trigonal Cs₂La₂TeSe₃ (P3m1), (112̄0)-plane biaxial strain: +3% by r2SCAN meta-GGA → volume 39.7 Å³/atom
trigonal RuCu₂Al₃ intermetallic (P3̄m1) by r2SCAN meta-GGA → density 6.567 g/cm³, mean distance to the nearest neighbour 2.534 Å, lattice constant a 4.163 Å, lattice constant c 5.207 Å, mean distance from the Cu site to its 8 nearest neighbours 2.566 Å
monoclinic Y₄PAsSb₂ (P2/m) by PET-OMAD-S (machine-learned potential) (remark: without LO-TO splitting) → top optical phonon 256 cm-1
Nb2CSe2 (R-3m) by PET-MAD-S 1.6 (machine-learned potential) (remark: doubtful: it includes the strain energy of another functional's geometry) → energy of formation -0.92 eV/atom
C8H6S2 (P21/c), -1.5% uniaxial strain along [001] by PBEsol+D3(BJ) → mean electron mass 3.08 m_e
tetragonal Mn₄Co₅ intermetallic (I4/mmm) by GGA-PBEsol → net moment 1.88 μB/atom
LuTaO4 (Cmc21) by DFT-LDA → calculated smallest direct gap 3.720 eV
Li4SiGeS6 (Cm), -1.5% biaxial strain in the (001) plane by HSE06 hybrid DFT → calculated smallest direct gap 2.396 eV, energy relative to the unstrained cell 2.361 meV/atom, mean in-plane stress, positive in tension -1.210 GPa